Simulation summary

InOF [Pbcm] by r2SCAN+rVV10 => density 6.69 g/cm3, E_coh per atom 4.45 eV/atom [lab value: InOF (Fddd): density 6.6 g/cm³]
K2Sb4O11 [R-3c], (10-11) surface by r²SCAN => energy of adsorption E_ad of H bound to an anion -2.30 eV
Cs2MgS3 [C2/m] by r2SCAN+rVV10 => volume 30.6 A^3/atom
Y7Ni8TiOF39 [P2] by r2SCAN+U => maximum local moment m_max 1.75 Bohr magnetons, saturation magnetic polarisation J_s 0.00 T, ferromagnetic stabilization energy relative to the lowest competing magnetic order -8 meV per magnetic atom
Ti3Nb2O10 [P4_2/mnm] by r2SCAN+U => maximum local moment m_max 0.63 Bohr magnetons, saturation magnetic polarisation J_s 0.00 T, ferromagnetic stabilization energy relative to the lowest competing magnetic order -4 meV per magnetic atom
Li2Mg3HfW2O12 [R3] by r2SCAN+U => shear modulus of elasticity 85 GPa, Young modulus 212 GPa
KB2C4N [P-1] by r2SCAN+rVV10 => volume 12.9 A^3/atom
Ba2CuH5 [Ama2] by r2SCAN+rVV10 => density 4.43 g/cm3, energy above the lowest-energy combination of other phases -7 meV/atom, E_coh per atom 3.06 eV/atom
GdCuCd7Zn7Te8Se8 [Cm], (101) surface by r2SCAN+rVV10 (remark: may be polar) => surface energy 0.46 J/m2
WRu2Ir [Cmcm], (010) surface by r²SCAN => vacuum work function 4.79 eV
SrLa2Y5NiBi6S2 [R3m] by r2SCAN+rVV10 => energy above the lowest-energy combination of other phases 43 meV/atom, N(E_F) 0.19 per eV per atom
NiAs-type PtBi, (10-10) surface by r2SCAN+rVV10 => vacuum work function 4.21 eV
Zn2AlAsSe2 [Imm2] by r²SCAN => volume 22.8 A^3/atom
Pd6Ga2B [Fm-3m] by PBEsol => net spin moment 0.00 μB per atom
NaO2 [Pnma] by r²SCAN => density 2.29 g/cm3, energy above the lowest-energy combination of other phases 6 meV/atom, E_coh per atom 3.10 eV/atom [lab value: NaO2 (cubic, Fm-3m): density 2.21 g/cm³ (calculated from lattice constants, X-ray)]
pyrite-type PdF2 by HSE06 => net spin moment 0.00 μB per atom
BaMgPF [P4/nmm], (102) surface by r²SCAN => surface energy 0.59 J/m2
Pd2Te7 [R-3] by r2SCAN+rVV10 => net spin moment 0.00 μB per atom
Ba3Ru2O7 [I4/mmm] by r²SCAN => ΔH_f -2.19 eV/atom
Co4PtB3 [I4/mcm] by r²SCAN => volume 9.3 A^3/atom
CsNaWOF6 [Cmc2_1] by r²SCAN => ΔH_f -3.00 eV/atom
ordered Sr0.5Ca0.5I2 [P2/c], (111) surface by r2SCAN+rVV10 => surface energy 0.28 J/m2
Zr5B4As2N2 [P-3m1] by r²SCAN => volume 13.9 A^3/atom
Cr2VBO6 [P-1] by r²SCAN => density 4.68 g/cm3, energy above the lowest-energy combination of other phases 12 meV/atom, E_coh per atom 6.02 eV/atom